Calculated properties

Mn at the Σ3 symmetric tilt boundary with (111) boundary plane and [1-10] tilt axis in fcc Cu, one solute atom per 0.66 nm²; RPBE (remark: only its sign in r2SCAN was checked against measurements); Rice-Wang strengthening energy per solute atom (positive = strengthening, negative = embrittling), solute in its most stable site on either fracture surface 0.04 eV
platinum at the Σ5 (310)[001] symmetric tilt grain boundary in bcc molybdenum, one solute atom per 0.78 nm²; PBEsol (remark: only its sign in r2SCAN was checked against measurements); Rice-Wang strengthening energy per solute atom (positive = strengthening, negative = embrittling), solute in its most stable site on either fracture surface -0.78 eV
Sn atom at the [1-100]-axis symmetric tilt grain boundary on the (11-21) plane of hcp Ru, one solute atom per 0.84 nm²; PBEsol (remark: only its sign in r2SCAN was checked against measurements); Rice-Wang strengthening energy per solute atom (positive = strengthening, negative = embrittling), solute in its most stable site on either fracture surface -2.72 eV